Computed values

1. K2VTe3O12 in R-3m, No. 166: HSE06, on the structure from r2SCAN electronic permittivity 3.71
2. Ti2SnO6 in P-31m, No. 162: r2SCAN meta-GGA electronic permittivity 5.65, lowest optical vibration at Γ -28 cm⁻¹, highest vibration at Γ, with the longitudinal shift 769 cm⁻¹
3. Be2TeSe in I-42d, No. 122: r2SCAN meta-GGA electronic permittivity 6.32, lowest optical vibration at Γ 117 cm⁻¹, highest vibration at Γ, with the longitudinal shift 569 cm⁻¹
4. SmIO5 in C2/c, No. 15: HSE06 hybrid DFT electronic permittivity 3.56, lowest optical vibration at Γ 53 cm⁻¹, highest vibration at Γ, with the longitudinal shift 936 cm⁻¹
5. Co(VO)2(PO4)2 in P21/c: HSE06, on the structure from r2SCAN+U electronic permittivity 3.64
6. tetragonal yttrium pyrogermanate: r2SCAN meta-GGA electronic permittivity 3.50, lowest optical vibration at Γ 66 cm⁻¹, highest vibration at Γ, with the longitudinal shift 883 cm⁻¹
7. Ca2VO3 in P-3m1, No. 164: HSE06, on the structure from r2SCAN+U electronic permittivity 4.03
8. fresnoite-type K2V3O8: HSE06, on the structure from r2SCAN electronic permittivity 3.17
9. orthorhombic calcium hafnate in Pnma, No. 62: r2SCAN meta-GGA electronic permittivity 4.09, lowest optical vibration at Γ 86 cm⁻¹, highest vibration at Γ, with the longitudinal shift 794 cm⁻¹
10. Fe-langasite Sr3Fe3SbSi2O14: HSE06, on the structure from r2SCAN+U electronic permittivity 3.33
11. barium zirconium silicate (BaZrSi3O9) in P-6c2, No. 188: r2SCAN meta-GGA electronic permittivity 2.86, lowest optical vibration at Γ 63 cm⁻¹, highest vibration at Γ, with the longitudinal shift 1120 cm⁻¹, mean frequency of the polar vibrations 131 cm⁻¹
12. chalcopyrite BeSiP2: r2SCANh electronic permittivity 8.30, lowest optical vibration at Γ 200 cm⁻¹, highest vibration at Γ, with the longitudinal shift 624 cm⁻¹